First-principles data

Within DFT (r2SCAN), ZnLi4Cl6 in Cc is found to have a distance to the next valence band of 0.00 eV.
Within DFT (r2SCAN), GaAgSeS in Cc is found to have a distance to the next valence band of 0.23 eV.
C2H3Cl3 in Pnma was studied in r2SCAN+rVV10, where its distance to the next valence band equals 0.00 eV.
α-KAlN4H8 was studied in DFT (r2SCAN), where its distance to the next valence band equals 0.07 eV.